- F/Ge<sub>1</sub>Si<sub>1</sub>/F under 2.5% compressive strain at a hole concentration of 6×10¹² cm⁻²: our DFT code (LDA, rigid bands) Stark shift ΔE<sub>g</sub> 62 meV
- CN|Si6|H at −3% strain with 11×10¹² electrons per cm²: our DFT code (LDA, charged gate) Stark shift ΔE<sub>g</sub> -60 meV, applied gate bias -3.01 V, t<sub>CET</sub> 1.81 nm
- Br–Si<sub>3</sub>–CH3 (n<sub>s</sub> = 1.2×10¹³ cm⁻²): VASP (PBE, rigid bands) Stark shift ΔE<sub>g</sub> 24 meV, t<sub>CET</sub> 1.48 nm
- H|Ge2Si1|H at −0.5% strain with 5×10¹² electrons per cm²: our DFT code (LDA, charged gate) Stark shift ΔE<sub>g</sub> 23 meV, applied gate bias 1.18 V, t<sub>CET</sub> 1.94 nm